Calculated properties

Within transition-state theory on r2SCAN+rVV10, the reaction C6H6N* + H2O → aniline + OH* at a full inhibitor layer of aniline (bound by aniline + OH* → C6H6N* + H2O; 4.2 per nm²) on a-HfO₂ (6.7 OH/nm²) (1.19 nm² surface unit cell, gas-phase pressure of 10 Pa) (remark: this method missed its lab check on layers' densities and losses; a higher saddle may lie on the way; one patch of a glass that a learned potential made) is found to have a Arrhenius activation energy of the reaction from the adsorbed state (250 °C) of 0.68 eV, a log10 of the prefactor of the reaction from the adsorbed state in s⁻¹ (250 °C) of 12.4, a log10 of the rate constant of the reaction from the adsorbed state in s⁻¹ (250 °C) of 5.9, a log10 of the reverse rate constant in s⁻¹ (250 °C) of 8.8 and a log10 of the reaction probability per collision (250 °C) of -1.3.

The reaction O-H* + Co(iPr-amd)2 → O-Co(iPr-amd)* + HiPr-amd (Co(iPr-amd)2 = bis(N,N'-diisopropylacetamidinato)cobalt) at a full inhibitor layer of (dimethylamino)trimethylsilane (bound by SiMe3(NMe2) + H* → SiC3H9* + C2H7N; 2.8 per nm²) on a-SiO₂ (4.1 OH/nm²) (1.45 nm² surface unit cell, gas-phase pressure of 10 Pa) was studied in transition-state theory on HSE06-D3(BJ)//r2SCAN+rVV10 (remark: not checked against measurements; a higher saddle may lie on the way; from a constrained structure, not a true saddle; one patch of a glass that a learned potential made; the slab has a lower form; the true top may be higher; with estimated vibrations), where its Arrhenius activation energy of the reaction from the adsorbed state (250 °C) equals 2.69 eV, its log10 of the rate constant of the reaction from the adsorbed state in s⁻¹ (250 °C) equals -16.6 and its log10 of the reaction probability per collision (250 °C) equals -29.3.

The reaction Ru(EtCp)2 → C14H17Ru* + H* (by C-H scission, on the surface's metal atoms; Ru(EtCp)2 = bis(ethylcyclopentadienyl)ruthenium) at a full inhibitor layer of diethyl disulfide (bound by Et2S2 → 2 C2H5S*; 2.8 per nm²), less one molecule per cell, on bare (100) face of TiN (1.78 nm² surface unit cell, gas-phase pressure of 10 Pa) was studied in transition-state theory on r2SCAN+rVV10 (remark: not checked against measurements; with estimated vibrations), where its Arrhenius activation energy of the reaction from the adsorbed state (250 °C) equals 1.94 eV, its log10 of the prefactor of the reaction from the adsorbed state in s⁻¹ (250 °C) equals 13.5, its log10 of the rate constant of the reaction from the adsorbed state in s⁻¹ (250 °C) equals -5.2 and its log10 of the reaction probability per collision (250 °C) equals -16.9.

The reaction Ru(EtCp)2 → C14H17Ru* + H* (by C-H scission; Ru(EtCp)2 = bis(ethylcyclopentadienyl)ruthenium) at a full inhibitor layer of 1,2,4-triazole (bound by triazole → C2H2N3* + ½ H2; 5.4 per nm²), less one molecule per cell, on bare Cu(111) (1.48 nm² cell, gas at 10 Pa) was studied in transition-state theory on rev-vdW-DF2//r2SCAN+rVV10 (remark: not checked against measurements; an unconfirmed saddle; the inhibitors move aside, over an unknown barrier; with estimated vibrations), where its Arrhenius activation energy of the reaction from the adsorbed state (250 °C) equals 2.11 eV, its log10 of the rate constant of the reaction from the adsorbed state in s⁻¹ (250 °C) equals -6.5, its log10 of the reverse rate constant in s⁻¹ (250 °C) equals 8.8 and its log10 of the reaction probability per collision (250 °C) equals -19.3.

The reaction AlMe2(OiPr) → AlC4H10O* + CH3* (AlMe2(OiPr) = isopropoxodimethylaluminium) at a full inhibitor layer of aniline (bound by aniline → C6H6N* + ½ H2; 2.7 per nm²), less one molecule per cell, on clean tungsten (110) surface (1.48 nm² surface unit cell, gas-phase pressure of 10 Pa) was studied in transition-state theory on rev-vdW-DF2//r2SCAN+rVV10 (remark: not checked against measurements; with estimated vibrations), where its Arrhenius activation energy of the reaction from the adsorbed state (250 °C) equals 0.11 eV, its log10 of the rate constant of the reaction from the adsorbed state in s⁻¹ (250 °C) equals 12.0, its log10 of the reverse rate constant in s⁻¹ (250 °C) equals 9.4 and its log10 of the forward rate per site in s⁻¹, ignoring the reverse reaction (250 °C) equals 4.3.